Calculated properties

We ran transition-state theory on HSE06-D3(BJ)//r2SCAN+rVV10 on the reaction C2F3O2* + H2O → CF3COOH + OH* at a full inhibitor layer of CF3COOH (bound by CF3COOH + OH* → C2O2F3* + H2O; 4.2 per nm²) on amorphous HfO2 with 6.7 OH per nm² (1.19 nm² cell, gas at 10 Pa) (remark: r2SCAN+rVV10 missed its lab check on layers' densities and losses; a higher saddle may lie on the way; an upper limit; one patch of a glass that a learned potential made; the loss may only thin the layer) and found that its common logarithm of the net per-site reaction rate in s⁻¹ at 150 °C, competition from other reactions ignored is -7.0, its common logarithm of the net per-site reaction rate in s⁻¹ at 250 °C, competition from other reactions ignored is -5.1, its common logarithm of the net per-site reaction rate in s⁻¹ at 350 °C, competition from other reactions ignored is -4.2 and its common logarithm of the net per-site reaction rate in s⁻¹ at 450 °C, competition from other reactions ignored is -3.5. When the reaction F* + Hf(NEtMe)4 → NEtMe* + HfF(NEtMe)3 (Hf(NEtMe)4 = tetrakis(ethylmethylamido)hafnium) on F-terminated TiN(111) (a full F monolayer on the sites of the next N layer) (0.93 nm² cell, gas at 10 Pa) is calculated with transition-state theory on r2SCAN+rVV10 (remark: this method missed its lab check on sticking probabilities; a higher saddle may lie on the way; a structure isn't fully relaxed; crowded by its periodic images), the common logarithm of the net per-site reaction rate in s⁻¹ at 150 °C, competition from other reactions ignored is -17.6, the common logarithm of the net per-site reaction rate in s⁻¹ at 250 °C, competition from other reactions ignored is -15.4, the common logarithm of the net per-site reaction rate in s⁻¹ at 350 °C, competition from other reactions ignored is -13.8 and the common logarithm of the net per-site reaction rate in s⁻¹ at 450 °C, competition from other reactions ignored is -12.7. We ran transition-state theory on optB88-vdW//r2SCAN+rVV10 on the reaction SiH3(NSi2H6) → SiH2(NSi2H6)* + H* at a full inhibitor layer of aniline (bound by aniline → C6H6N* + ½ H2; 5.4 per nm²), less one molecule per cell, on bare Cu(111) (1.48 nm² cell, gas at 10 Pa) (remark: not checked against measurements; an unconfirmed saddle; assumes that the H is carried off; the top may be a constrained point on the way into the layer; with estimated vibrations) and found that its common logarithm of the net per-site reaction rate in s⁻¹ at 150 °C, competition from other reactions ignored is -7.0, its common logarithm of the net per-site reaction rate in s⁻¹ at 250 °C, competition from other reactions ignored is -6.1 and its common logarithm of the net per-site reaction rate in s⁻¹ at 350 °C, competition from other reactions ignored is -5.4. When the reaction Ru(tmm)(CO)3 → RuC7H6O3* (in which the surface's O-H bond parts; Ru(tmm)(CO)3 = tricarbonyl(trimethylenemethane)ruthenium) at a full inhibitor layer of (dimethylamino)trimethylsilane (bound by SiMe3(NMe2) + H* → SiC3H9* + C2H7N; 2.8 per nm²), less one molecule per cell, on hydroxylated (0001) surface of wurtzite ZnO with 5.6 bridging OH groups per nm² (1.44 nm² cell, gas at 10 Pa) is calculated with transition-state theory on HSE06-D3(BJ)//r2SCAN+rVV10 (remark: not checked against measurements; other bonds change too; the polar slab has an unscreened field; the product can fall back, so it assumes a further step that takes 1 s; with estimated vibrations), the common logarithm of the net per-site reaction rate in s⁻¹ at 150 °C, competition from other reactions ignored is -1.8, the common logarithm of the net per-site reaction rate in s⁻¹ at 250 °C, competition from other reactions ignored is -4.3 and the common logarithm of the net per-site reaction rate in s⁻¹ at 350 °C, competition from other reactions ignored is -6.1. We ran transition-state theory on rev-vdW-DF2//r2SCAN+rVV10 on the reaction [C4H10O3P]H* + MoF6 → [C4H10O3P]MoF5* + HF at a full inhibitor layer of butylphosphonic acid (bound by BuPO3H2 → PC4H10O3* + ½ H2; 5.4 per nm²) on pristine W(110) (1.48 nm² cell, gas at 10 Pa) (remark: not checked against measurements; an unconfirmed saddle; each molecule is taken to wait as the bound ion; its electronic state is in doubt; the adsorbed precursor is ionized, so this holds only at about one per cell; the separated products may be too high; with estimated vibrations) and found that its common logarithm of the net per-site reaction rate in s⁻¹ at 250 °C, competition from other reactions ignored is 0.5, its common logarithm of the net per-site reaction rate in s⁻¹ at 400 °C, competition from other reactions ignored is 2.9 and its common logarithm of the net per-site reaction rate in s⁻¹ at 550 °C, competition from other reactions ignored is 3.0. We ran transition-state theory on r2SCAN+rVV10 on the reaction Rh(acac)3 → Rh(acac)2* + acac* (Rh(acac)3 = tris(acetylacetonato)rhodium) at a full inhibitor layer of aniline (bound by aniline → C6H6N* + ½ H2; 1.9 per nm²) on pristine Ru(0001) (1.57 nm² cell, gas at 10 Pa) (remark: not checked against measurements; with estimated vibrations) and found that its common logarithm of the net per-site reaction rate in s⁻¹ at 150 °C, competition from other reactions ignored is -18.1, its common logarithm of the net per-site reaction rate in s⁻¹ at 250 °C, competition from other reactions ignored is -15.8 and its common logarithm of the net per-site reaction rate in s⁻¹ at 350 °C, competition from other reactions ignored is -14.4. We ran transition-state theory on ωB97M-V//r2SCAN+rVV10 on the reaction Ru(tmm)(CO)3 → Ru(tmm)(CO)2* + CO (Ru(tmm)(CO)3 = tricarbonyl(trimethylenemethane)ruthenium) at a full inhibitor layer of 1,3-diisopropylimidazol-2-ylidene (bound by IiPr + H* → C9H17N2*; 0.7 per nm²) on amorphous SiO2 with 4.1 OH per nm² (1.45 nm² cell, gas at 10 Pa) (remark: not checked against measurements; an unconfirmed saddle; one patch of a glass that a learned potential made; the slab has a lower form; with estimated vibrations) and found that its common logarithm of the net per-site reaction rate in s⁻¹ at 150 °C, competition from other reactions ignored is -14.2, its common logarithm of the net per-site reaction rate in s⁻¹ at 250 °C, competition from other reactions ignored is -11.9 and its common logarithm of the net per-site reaction rate in s⁻¹ at 350 °C, competition from other reactions ignored is -10.2. We ran transition-state theory on r2SCAN+rVV10 on the reaction Ru(tmm)(CO)3 → Ru(tmm)(CO)2* + CO* (Ru(tmm)(CO)3 = tricarbonyl(trimethylenemethane)ruthenium) at a full inhibitor layer of aniline (bound by aniline → C6H6N* + ½ H2; 3.4 per nm²), less one molecule per cell, on bare W-terminated (0001) surface of WC (0.88 nm² cell, gas at 10 Pa) (remark: not checked against measurements; a higher saddle may lie on the way; a spectator ligand has slipped on or left its metal; the layer has a lower form; the product can fall back, so it assumes a further step that takes 1 s; with estimated vibrations) and found that its common logarithm of the net per-site reaction rate in s⁻¹ at 150 °C, competition from other reactions ignored is 3.0, its common logarithm of the net per-site reaction rate in s⁻¹ at 250 °C, competition from other reactions ignored is 2.5 and its common logarithm of the net per-site reaction rate in s⁻¹ at 350 °C, competition from other reactions ignored is 1.7. When the reaction C4H10O3P* + H2 → BuPO3H2 + H* at a full inhibitor layer of butylphosphonic acid (bound by BuPO3H2 + H* → PC4H10O3* + H2; 5.1 per nm²) on Si(100) (2×1) reconstructed surface with every dimer atom capped by one H (1.18 nm² cell, gas at 10 Pa) is calculated with transition-state theory on rev-vdW-DF2//r2SCAN+rVV10 (remark: r2SCAN+rVV10 missed its lab check on layers' densities and losses; an upper limit; from a constrained structure, not a true saddle; with estimated vibrations), the common logarithm of the net per-site reaction rate in s⁻¹ at 150 °C, competition from other reactions ignored is -27.1, the common logarithm of the net per-site reaction rate in s⁻¹ at 250 °C, competition from other reactions ignored is -21.2, the common logarithm of the net per-site reaction rate in s⁻¹ at 350 °C, competition from other reactions ignored is -17.1 and the common logarithm of the net per-site reaction rate in s⁻¹ at 450 °C, competition from other reactions ignored is -14.2. We ran transition-state theory on optB88-vdW//r2SCAN+rVV10 on the reaction N-H* + Ru(PhEt)(Et-chd) → N-Ru(Et-chd)(PhEt·H)* (Ru(PhEt)(Et-chd) = (1-ethyl-1,4-cyclohexadiene)(ethylbenzene)ruthenium) on a-Si₃N₄ (F: 4.3 nm⁻², NH: 4.3 nm⁻²) (1.16 nm² cell, gas at 10 Pa) (remark: r2SCAN+rVV10 missed its lab check on sticking probabilities; a higher saddle may lie on the way; a lower path may exist; crowded by its periodic images; its edge-sharing tetrahedra may be unusually reactive; one patch of a glass that a learned potential made; the product can fall back, so it assumes a further step that takes 1 s; the slab has a lower form; with estimated vibrations) and found that its common logarithm of the net per-site reaction rate in s⁻¹ at 150 °C, competition from other reactions ignored is -13.2, its common logarithm of the net per-site reaction rate in s⁻¹ at 250 °C, competition from other reactions ignored is -13.5, its common logarithm of the net per-site reaction rate in s⁻¹ at 350 °C, competition from other reactions ignored is -13.8 and its common logarithm of the net per-site reaction rate in s⁻¹ at 450 °C, competition from other reactions ignored is -14.1.